Calculated properties

At the r²SCAN on HSE06 geometries level, Ag on Ga's site in wurtzite GaN (P63mc) (charge 0, spin 1, about Cs symmetry, nucleus: Ga with 4 N at 1.94 to 1.95 Å, 1.94 Å from the atom with the most spin, mean of 2 alike, the lower in axial coupling's size of 2 such) shows an e²qQ/h for ⁶⁹Ga of 8.07 MHz and a Voronoi atomic spin population ρ of -0.002 electrons.